| formula | space group | case | lab value | theory | remark | result |
|---|---|---|---|---|---|---|
| Al<sub>5</sub>In<sub>3</sub>Ga<sub>4</sub>Te<sub>2</sub>Se<sub>10</sub> | - | free-standing 2D crystal | - | PBE+D4 | doubtful | ionization energy 5.53 eV |
| delta-GaSe | P63mc | sheet, 2 layers | GaSe (phase not stated): ionisation energy = 5.4 eV | PBE0@PBE | - | ionization energy 6.22 eV |
| Sc<sub>2</sub>Al | - | thin film exposing the (11-20) face, ≈7 Å thick, Sc → Ca substitution at the outermost Sc sites | - | DFT (PBE) | - | work function 3.20 eV |
| AlBP2 | P3m1 | Si substituting for B (site 3 of 3), 1 in 9 | - | DFT (PBE) | - | calculated widest gap near the Fermi level 0.287 eV; calculated gap between filled and empty levels 0.000 eV |
| PbSiAs<sub>2</sub> | R3m | - | - | PET-OMat-S+D3(BJ) (machine-learned potential) | without LO-TO splitting | highest zone-center phonon 425 cm⁻¹ |
| Li<sub>7</sub>Mg | Im-3m | - | - | MEAM (force field) | - | shear modulus (Hill average) 3.16 GPa; Young's modulus (Hill average) 8.41 GPa; elastic constant C11 9.64 GPa; elastic constant C12 7.59 GPa; elastic constant C44 6.40 GPa; highest zone-centre vibration of the computed cell 253.8 cm⁻¹ |
| Zr<sub>3</sub>SiO<sub>8</sub> | Cmmm | neutral O vacancy (V<sub>O</sub>) (next to 3 Zr), simulation box of 24 atoms | - | DFT (r2SCAN) | - | mean outward shift of the defect site's first shell of neighbours -0.064 Å; largest shift of a host atom 0.282 Å |
| ordered Zr<sub>0.2</sub>Ti<sub>0.8</sub>N | C2/m | (100) face, film 4.4 angstroms in thickness | - | BLYP | - | density of states within about 0.2 eV of the Fermi level 0.505 states/eV per atom |
| ordered Ba<sub>0.25</sub>Sr<sub>0.75</sub>F<sub>2</sub> | Pm-3m | La-on-Sr substitution (La<sub>Sr</sub>), on 1 of 6 sublattice sites | - | DFT (PBEsol) | - | lattice constant a 5.875 Å; mean distance from the doped site to its 8 nearest neighbours 2.478 Å; change in volume per atom 0.711 % |
| PdNi2 | Immm | (010) surface, 5.3 Å film | - | PET-OMat-S (machine-learned potential) | - | surface energy 2.04 J/m² |
| TaWMo2 | Fm-3m | (110) surface, 9.1 Å film | - | DFT (PBE) | - | work function 4.58 eV |
| ordered Ge<sub>0.25</sub>Si<sub>0.75</sub> | P3m1 | - | - | DFT (PBE) | doubtful: it includes the strain energy of another functional's geometry | formation energy 0.03 eV per atom |
| TiMoCo<sub>2</sub>Si<sub>2</sub> | Pmn2<sub>1</sub> | (100) face, film 3.6 angstroms in thickness | - | SevenNet-0 (machine-learned potential) | - | surface energy 2.21 J/m² |
| Na2LiF3 | P-3m1 | (10-10) surface, 5.5 Å film | - | WC | - | surface energy 0.70 J/m² |
| Ti2CN | R-3m | P substituting for N, 25% P | - | DFT (PBEsol) | - | density of states within about 0.4 eV of the Fermi level 0.342 states/eV per atom |
| wurtzite zinc monoselenide | P6<sub>3</sub>mc | (10-10) face, film 10.3 angstroms in thickness | - | DFT (PBEsol) | - | mean distance to the nearest neighbour 2.390 Å; distance between the film's outermost nuclei 8.462 Å; shortest distance between two atoms 2.324 Å |